We ran HISS on copper tin oxide (Cu₂SnO₂) (C2/c) and found that its calculated band gap is 2.0 eV.
When Al2SSe2 (Imm2) is calculated with r²SCAN+D4, the hole mass (harmonic mean over directions) is 1.220 m_e.
We ran MACE-MPA-0 (machine-learned potential) on RuRh₂Pd intermetallic (P4/mmm) and found that its elastic constant C44 is 154.5 GPa, its Poisson's ratio (Hill average) is 0.279, its longitudinal speed of sound in a polycrystal is 5.921 km/s, its transverse speed of sound in a polycrystal is 3.281 km/s and its elastic Debye temperature is 447.7 K.
When Mg₃Sc₂Au₂Zn intermetallic (P-4m2) is calculated with optB86b-vdW, the density of states within about 0.2 eV of the Fermi level is 0.516 states/eV per atom.
We ran GGA-PBEsol on AuBiS2 (R-3m) (+1.5% biaxial strain in the (0001) plane) and found that its energy relative to the unstrained cell is 1.726 meV/atom and its mean in-plane stress, positive in tension is 0.651 GPa.
When calcium silver rhodium hydride (CaAgRhH₆) (F-43m) (+1.5% [001] uniaxial strain, lateral dimensions fixed) is calculated with DD-r²SCANH, the calculated smallest direct gap is 5.180 eV.
When AuCaBi (F-43m) is calculated with GGA-PBEsol (remark: without LO-TO splitting), the top optical phonon is 178 cm-1.
We ran PET-OMAD-S (machine-learned potential) on TaNb₂Ga intermetallic (P4/mmm) and found that its shear modulus (Hill average) is 60.53 GPa, its Young's modulus (Hill average) is 161.1 GPa, its elastic constant C11 is 217.3 GPa, its elastic constant C12 is 159.8 GPa, its elastic constant C13 is 106.1 GPa and its elastic constant C33 is 250.9 GPa.
We ran HSE on Zr₆CuIn intermetallic (Pm-3) (remark: without LO-TO splitting) and found that its top optical phonon is 252 cm-1.
When Au2Al2SeS3 (P1) is calculated with HSE, the calculated band gap is 1.5 eV.
We ran DFT-LDA on yttrium copper phosphide (YCuP₂) (I-4m2) and found that its density of states within about 0.2 eV of the Fermi level is 0.266 states/eV per atom.
When CdSnAsSb (I2₁2₁2₁) is calculated with vdW-DF-C09 (remark: doubtful: it includes the strain energy of another functional's geometry), the energy of formation is 0.0 eV/atom.
We ran r²SCAN on AgC₂N₃ (silver dicyanamide) (Pnma) (-1% axial strain in the [001] direction) and found that its energy relative to the unstrained cell is 0.049 meV/atom and its uniaxial stress, positive in tension is -0.102 GPa.
We ran GGA-PBEsol on SrAgPO4 (Cmcm) and found that its volume is 14 Å³/atom.
We ran r²SCAN on In₃AlAs₃P (R3m) (remark: doubtful) and found that its lattice thermal conductivity along the c axis at 300 K is 12.88 W/(m K).
We ran PBEsol+U on mercury zinc selenide (HgZn₃Se₄) (P3m1) and found that its volume is 23 Å³/atom.
When yttrium aluminum indium oxide (YAl₂InO₆) (R-3) is calculated with r²SCAN, the static permittivity is 13.
When RuPdGa₂ intermetallic (Fm-3m) is calculated with HSE, the elastic constant C44 is 80.17 GPa, the Poisson's ratio (Hill average) is 0.348, the longitudinal speed of sound in a polycrystal is 5.202 km/s, the transverse speed of sound in a polycrystal is 2.511 km/s and the elastic Debye temperature is 350.0 K.
When TiV₂Ru intermetallic (F-43m) (P = 6 GPa) is calculated with HSE, the lowest optical phonon at the zone centre (negative if imaginary) is 222.4 cm⁻¹.
We ran vdW-DF3-opt2 on ZrAu5P (P4/mmm) and found that its energy of formation is -0.1 eV/atom.
We ran r²SCAN on lanthanum gallium fluoride (LaGaF₆) (R-3) (remark: doubtful) and found that its energy of formation is -3.6 eV/atom.
When Pt₂Cu₂AsPS₄ (Cm) (P = 12 GPa) is calculated with GGA-PBEsol, the density of states within about 0.2 eV of the Fermi level is 0.049 states/eV per atom.
When KRbMg₂Ag₂Te₄ (C222) is calculated with r²SCAN, the energy of formation is -0.9 eV/atom.
We ran EAM (force field) on Ti₂PtPd intermetallic (P4/mmm) and found that its shear modulus (Hill average) is 32.33 GPa, its Young's modulus (Hill average) is 90.34 GPa, its elastic constant C11 is 163.8 GPa, its elastic constant C12 is 125.7 GPa, its elastic constant C13 is 143.3 GPa and its elastic constant C33 is 180.1 GPa.